{"compound": "ordered Ga0.75Al0.25P0.5As0.5", "space_group": "R3m", "system": "biaxially strained by +2% in the (11-20) plane", "method": "PET-MAD-S 1.6 (machine-learned potential)", "E_strained − E_unstrained [meV/atom]": 8.299, "average in-plane normal stress (+ tensile, − compressive) [GPa]": 2.993}
{"compound": "Ta2AuAl", "space_group": "Cmm2", "method": "PBEsol", "E_form [eV per atom]": -0.2}
{"compound": "AgAlO2", "space_group": "P63/mmc", "experiment": "AgAlO2 (β, cristobalite type): band gap 2.83 eV", "method": "HSE06", "calculated VBM–CBM gap [eV]": 2.9}
{"compound": "MoAgNi2", "space_group": "I4/mmm", "method": "r²SCAN", "ρλ product along [001] [10⁻¹⁶ Ω m²]": 11.39}